HSE06+D3(BJ) run on Zr₂SSeTe₂ (space group #156), -0.5% uniaxial strain along [11-20] finished: computed band gap = 0.00 eV
DFT (r2SCAN) run on Pb₂Ge₂SeTe₃ (space group #166) finished: volume = 29.3 Å³ per atom
PET-OMAD-S (machine-learned potential) run on ZnLaAg₂ (space group #166), on the lattice of MgLaAg2 (remark: without LO-TO splitting) finished: highest zone-center phonon = 132 cm⁻¹
DFT (r2SCAN) run on Rh₂Cu₃Al₃ (space group #189) finished: resistivity from phonons at 300 K (in the basal plane) = 11.93 μΩ cm, resistivity from phonons at 300 K (along c) = 15.37 μΩ cm, electron-phonon coupling constant λ = 0.313, electrons' mean free path at 300 K = 10.49 nm